First-principles data

## AgAlSeTe (space group Cc), (010) surface, 13.2 Å film
GGA-PBE results
surface energy: 0.25 J/m2

## ordered Hf0.5Ti0.5Ge(0 1 0) surface (space group Amm2), d_slab = 7.5 Å
DFT-LDA results
surface energy: 1.90 J/m2

## Hf3TiNb2N6 (space group C2/m), (100) surface, 13.4 Å film
GGA-PBE results
surface energy: 1.29 J/m2

## theta-Al2O3 (space group C2/m), (001) surface, 21.9 Å film
DFT-LDA results
remark: doubtful: it includes the strain energy of another functional's geometry
surface energy: 2.18 J/m2
experiment: Al2O3 (phase not stated): mean surface energy 0.905 J/m² (polycrystal)

## Ti2WGe6(0 0 1) surface (space group C222), d_slab = 20.1 Å
DFT-LDA results
remark: doubtful: it includes the strain energy of another functional's geometry
surface energy: 1.78 J/m2

## CaMg2Sb2(10-11) surface (space group P-3m1), d_slab = 7.1 Å
PBE+D3 results
remark: doubtful: it includes the strain energy of another functional's geometry
surface energy: 0.88 J/m2

## wurtzite aluminum monophosphide(10-10) surface, d_slab = 16.7 Å
PET-MAD-S 1.6 (machine-learned potential) results
surface energy: 0.89 J/m2

## PdPt(1 0 0) surface (space group P4/nmm), d_slab = 5.5 Å
EAM (force field) results
surface energy: 2.11 J/m2

## ordered Ta0.5Nb0.5P(0 1 0) surface (space group Pc), d_slab = 14.1 Å
PET-OMat-S (machine-learned potential) results
surface energy: 2.23 J/m2

## PtAl(1 1 0) surface (space group P4/mmm), d_slab = 11.4 Å
SevenNet-l3i5 (machine-learned potential) results
surface energy: 1.05 J/m2

## ordered MoAs0.5P0.5(1 0 0) surface (space group Pmn21), d_slab = 5.0 Å
DFT-LDA results
remark: doubtful: it includes the strain energy of another functional's geometry
surface energy: 2.11 J/m2

## ditantalum pentoxide(0 1 0) surface (space group Pmmn), d_slab = 19.7 Å
r²SCAN results
remark: doubtful: it includes the strain energy of another functional's geometry
surface energy: 0.87 J/m2

## Fe2CoNi (space group Pmmm), (110) surface, 5.9 Å film
SevenNet-0 (machine-learned potential) results
surface energy: 1.76 J/m2

## Cs2LiCl3(1 1 0) surface (space group Cmcm), d_slab = 12.6 Å
PBE+D3 results
remark: doubtful: it includes the strain energy of another functional's geometry
surface energy: 0.33 J/m2

## Hf3Sb (space group P63/mmc), (0001) surface, 10.3 Å film
PET-OMAD-S (machine-learned potential) results
surface energy: 1.39 J/m2

## Pt3Hg (space group Pm-3m), (111) surface, 11.6 Å film
DFT-LDA results
remark: doubtful: it includes the strain energy of another functional's geometry
surface energy: 1.54 J/m2

## EuGe2-type calcium disilicide(11-20) surface (space group P-3m1), d_slab = 9.7 Å
GGA-PBE results
surface energy: 0.78 J/m2

## ordered In0.5Al0.5N(11-20) surface (space group P3m1), d_slab = 5.0 Å
r²SCAN results
surface energy: 1.70 J/m2

## Mg2BeCd2Te5(11-20) surface (space group R3m), d_slab = 9.0 Å
GGA-PBE results
surface energy: 0.19 J/m2

## Fe2CoAu (space group Pmmm), (110) surface, 6.4 Å film
GGA-PBEsol results
surface energy: 1.92 J/m2

## AgCuNiSn(1 0 0) surface (space group Pmn21), d_slab = 8.9 Å
DFT-LDA results
remark: doubtful: it includes the strain energy of another functional's geometry
surface energy: 1.30 J/m2

## Heusler Ni2MnSn (space group Fm-3m), (110) surface, 8.6 Å film
WC results
remark: doubtful: it includes the strain energy of another functional's geometry
surface energy: 1.65 J/m2

## LiIrGa2 (space group Fm-3m), (110) surface, 4.3 Å film
DFT-LDA results
remark: doubtful: it includes the strain energy of another functional's geometry
surface energy: 1.29 J/m2

## ordered Mg0.25Zn0.75O(0 1 0) surface (space group Amm2), d_slab = 11.9 Å
PW91 results
remark: doubtful: it includes the strain energy of another functional's geometry
surface energy: 2.57 J/m2

## ordered TiPtGe0.5Si0.5(11-20) surface (space group R3m), d_slab = 6.2 Å
r²SCAN results
remark: doubtful: it includes the strain energy of another functional's geometry
surface energy: 2.21 J/m2

## ZrSiC2(11-20) surface (space group R3m), d_slab = 9.9 Å
r²SCAN results
surface energy: 1.26 J/m2

## tetragonal scheelite BiVO4 (space group I41/a), (001) surface, 8.7 Å film
DFT-LDA results
remark: doubtful: it includes the strain energy of another functional's geometry
surface energy: 0.65 J/m2

## B1 magnesium monoxide(0 0 1) surface, d_slab = 4.2 Å
r²SCAN results
surface energy: 1.10 J/m2
experiment: surface energy 1.15 J/m² (rock-salt, (001) face)

## InAl2P2As(1 0 0) surface (space group Imm2), d_slab = 8.0 Å
GGA-PBEsol results
surface energy: 0.80 J/m2

## ordered Ge0.5Si0.5O2(1 1 0) surface (space group C2221), d_slab = 14.9 Å
SevenNet-l3i5 (machine-learned potential) results
surface energy: 0.89 J/m2

## CrB-type calcium monosilicide(0 0 1) surface, d_slab = 5.8 Å
revPBE+D3(BJ) results
remark: doubtful: it includes the strain energy of another functional's geometry
surface energy: 1.32 J/m2

## Sc4InN5 (space group C2/m), (100) surface, 9.2 Å film
DFT-LDA results
remark: doubtful: it includes the strain energy of another functional's geometry
surface energy: 3.47 J/m2